First-principles data

rev-vdW-DF2//r²SCAN+rVV10 gives HfCl4 adsorbed on a full inhibitor layer of dichlorodimethylsilane (bound by SiMe2Cl2 + H* → SiC2H6Cl* + HCl; 3.3 per nm²), less one molecule per cell, on amorphous HfO2 surface with an OH density of 6.7 nm⁻² (simulation cell cross-section 1.19 nm²) (remark: not checked against measurements; one patch of a glass that a learned potential made) a non-dissociative adsorption energy (negative if bound) of -0.88 eV.
transition-state theory on r²SCAN+rVV10 gives the reaction MoCl5 → MoCl4* + Cl* at a full inhibitor layer of butanal (bound by butanal → C4H7O* + ½ H2; 4.0 per nm²) on clean W(110) (surface cell area 1.48 nm², p = 10 Pa) (remark: not checked against measurements; from a constrained structure, not a true saddle; other bonds change too; the adsorbed precursor is ionized, so this holds only at about one per cell; the inhibitors move aside, over an unknown barrier; the product can fall back, so it assumes a further step that takes 1 s; the top may be a constrained point on the way into the layer; with estimated vibrations) a log₁₀ of the net reaction rate per surface site (s⁻¹) at 550 °C, side reactions ignored of -4.2.
transition-state theory on optB88-vdW//r²SCAN+rVV10 gives the reaction Mo(CO)6 → Mo(CO)5* + CO* at a full inhibitor layer of 1-hexyne (bound by BuCCH → C6H9* + ½ H2; 5.6 per nm²), less one molecule per cell, on bare TiN(100) slab (surface cell area 1.78 nm², p = 10 Pa) (remark: not checked against measurements; from a constrained structure, not a true saddle; with estimated vibrations) an Arrhenius activation energy of the reaction from the adsorbed state at 250 °C of 1.40 eV, a log10[k(250 °C)/s⁻¹] for the adsorbed precursor state reacting of -2.9, a lg(k_rev/s⁻¹), T = 250 °C of 7.2 and a log10 of the forward rate per site in s⁻¹ at 250 °C, ignoring the reverse reaction of -8.6.
transition-state theory on rev-vdW-DF2//r²SCAN+rVV10 gives the reaction O-H* + Ru(acac)2(CO)2 → O-Ru(acac)(CO)2* + Hacac (Ru(acac)2(CO)2 = bis(acetylacetonato)dicarbonylruthenium) at a full inhibitor layer of acetic acid (bound by AcOH + OH* → C2H3O2* + H2O; 0.7 per nm²) on methylated amorphous SiO2 (a model of SiOCH), with 2.8 Si-CH3 and 1.4 OH per nm² (1.45 nm² cell, gas at 10 Pa) (remark: not checked against measurements; crowded by its periodic images; from a constrained structure, not a true saddle; one patch of a glass that a learned potential made; the slab may have a lower form; the top may be a constrained point on the way into the layer; with estimated vibrations) a log₁₀ of the net reaction rate per surface site (s⁻¹) at 150 °C, side reactions ignored of -17.3, a log₁₀ of the net reaction rate per surface site (s⁻¹) at 250 °C, side reactions ignored of -14.6 and a log₁₀ of the net reaction rate per surface site (s⁻¹) at 350 °C, side reactions ignored of -12.8.
r²SCAN+rVV10 gives HfCl4 adsorbed on a full inhibitor layer of p-toluidine (bound by toluidine → C7H8N* + ½ H2; 4.0 per nm²), less one molecule per cell, on clean Cu(111) (simulation cell cross-section 1.48 nm²) (remark: it binds more strongly between the inhibitors) a d_min(Hf_molecule–C_inhibitor) of 3.49 Å, a Hf height of the precursor above the pristine layer's top heavy atom of 0.2 Å and a net Bader charge of the adsorbed molecule of -0.03 e.
r²SCAN+rVV10 gives the reaction [C4H9S]* + AlCl3 → Cl* + [C4H9S]AlCl2* at a full inhibitor layer of butanethiol (bound by BuSH → C4H9S* + ½ H2; 5.9 per nm²), less one molecule per cell, on bare Mo(110) (1.54 nm² cell) (remark: not checked against measurements; other bonds change too) a reaction energy from the separated reactants to the adsorbed products of -1.98 eV.
transition-state theory on rev-vdW-DF2//r²SCAN+rVV10 predicts that the reaction Si(OH)(OtBu)3 → C12H27O4Si* + H* (by O-H scission; Si(OH)(OtBu)3 = tris(tert-butoxy)(hydroxy)silane) at a full inhibitor layer of aniline (bound by aniline → C6H6N* + ½ H2; 1.9 per nm²) on clean Ru(0001) (surface cell area 1.57 nm², p = 10 Pa) (remark: not checked against measurements; with estimated vibrations) has an Arrhenius activation energy of the reaction from the adsorbed state at 250 °C of 0.64 eV, a log10[k(250 °C)/s⁻¹] for the adsorbed precursor state reacting of 7.3, a lg(k_rev/s⁻¹), T = 250 °C of 7.6 and a log10 of the reactive sticking probability at 250 °C of -0.4.
transition-state theory on r²SCAN+rVV10 gives the reaction N-H* + Ru(EtCp)2 → N-Ru(EtCp)* + EtCpH (Ru(EtCp)2 = bis(ethylcyclopentadienyl)ruthenium) on β-Si3N4(0001) with 6.0 Si-H and 6.0 NH per nm² (1.50 nm² cell, gas at 10 Pa) (remark: this method missed its lab check on sticking probabilities; other bonds change too; with estimated vibrations) a log₁₀ of the net reaction rate per surface site (s⁻¹) at 150 °C, side reactions ignored of -29.0, a log₁₀ of the net reaction rate per surface site (s⁻¹) at 250 °C, side reactions ignored of -23.6, a log₁₀ of the net reaction rate per surface site (s⁻¹) at 350 °C, side reactions ignored of -20.0 and a log₁₀ of the net reaction rate per surface site (s⁻¹) at 450 °C, side reactions ignored of -17.3.